Calculated properties

## TaNbC2 (space group R-3m), neutral O interstitial, 28-atom cell
WC results
N(E) within ~0.4 eV of EF: 0.315 states/eV per atom